Simulation summary

formula; space group; case; theory; remark; result
Ba2Y2O5; C2/m; interstitial Fe; r²SCAN; for that concentration alone, with the framework broken; binding energy of a single interstitial Fe atom -3.32 eV
lanthanum copper germanide (La3Cu4Ge4); No. 71; (114) slab; r²SCAN; -; workfunction 3.58 eV
Zr-Co compound ZrCo2; No. 227; -; PBEsol; -; "shear modulus of elasticity 101 GPa; E 260 GPa"
strontium niobium oxide (Sr5Nb4O15); No. 165; -; r2SCAN+rVV10; -; formation enthalpy -3.28 eV/atom
silver mercury indium selenide (Ag3Hg2In3Se8); No. 81; -; the study of doping limits (r2SCAN+rVV10, against HSE06's band edges); -; "n-type dopability limit below the conduction-band minimum (CBM) -0.343 eV; p-type doping limit relative to the valence band maximum 0.41 eV"
Ag2Se3Si; No. 36; -; a fit to the RPA's screening (on r2SCAN's bands); -; screening parameter μ 1.22 Å⁻¹
Zr6CN; P-31c; -; LDA; -; "shear modulus of elasticity 59 GPa; E 156 GPa"
BaCuSb2; P4/nmm; (112) surface; r2SCAN+rVV10; -; E_surf 0.66 J m⁻²